Computed values

In3Al3P5As (Pmm2) by HSE06 -> calculated widest gap in the density of states around E_F 1.972 eV, calculated occupied-unoccupied gap 1.972 eV
LiNbO3-type ZnTiO3 (R3c, #161), Pb_{Ti}, 1 in 8 by LDA -> calculated widest gap in the density of states around E_F 2.096 eV, calculated occupied-unoccupied gap 2.096 eV [measured: undoped ZnTiO3 (R-3): band gap = 3.1 eV]
La2W2O9 (P-1), Lu substituting for W (6-fold site), 1 in 4 by HSE06 -> calculated widest gap in the density of states around E_F 2.202 eV, calculated occupied-unoccupied gap 2.053 eV, M_tot per cell 3 Bohr magnetons, largest local magnetic moment (spin contribution) 0.851 Bohr magnetons
monoclinic Zn6Se5Te (Cm, #8), P_{Se} (site 3 of 5), 1 in 15 by r2SCAN+rVV10 -> calculated widest gap in the density of states around E_F 1.566 eV, calculated occupied-unoccupied gap 0.000 eV
monoclinic SrCa4O5 (C2/m, #12) by HSE06 -> calculated widest gap in the density of states around E_F 5.166 eV, calculated occupied-unoccupied gap 5.166 eV
monoclinic K3NaAu2Bi2 (Pm, #6), Ag_{Au}, 12.5% Ag by HSE06 -> calculated widest gap in the density of states around E_F 1.081 eV, calculated occupied-unoccupied gap 1.081 eV
Cd5ZnS2Se4 (Cm), neutral Se-on-S antisite (site 2 of 2), 36-atom cell by r²SCAN -> calculated widest gap in the density of states around E_F 1.276 eV, calculated occupied-unoccupied gap 1.276 eV
monoclinic K2S2O5 (P2_1/m, #11) by SCAN+rVV10 -> calculated widest gap in the density of states around E_F 3.886 eV, calculated occupied-unoccupied gap 3.886 eV